junction with 1 atomic layers of BeTe sandwiched between Ir and Si(110) | Our DFT code (LDA) | electron barrier 0.811 eV | work of separation 2.24 J/m² | pinning slope S 0.14
type-B CoSi2/Si interface with 1/3 ML P in plane 0 and a doping concentration of 2 × 10²⁰ cm⁻³ | VASP (PBE) | electron barrier 0.425 eV | Fermi level's depth in the slab's own bands 0.00 eV | log10 of the n-type contact resistivity -8.67 Ω cm²
Ca on 2-plane MgS on InP(110) | Our DFT code (LDA) | electron barrier 0.152 eV | work of separation 1.26 J/m²
Sc-first Zr3Si5/Si interface with 1/3 Ga in plane 2 and a doping concentration of 3 × 10²⁰ cm⁻³ | PBEsol interface lineup with HSE06 bulk band edges including spin-orbit coupling | electron barrier 0.608 eV